Calculated properties

- BaZn2Al4 in Cmmm: r2SCAN ΔHf -0.18 eV per atom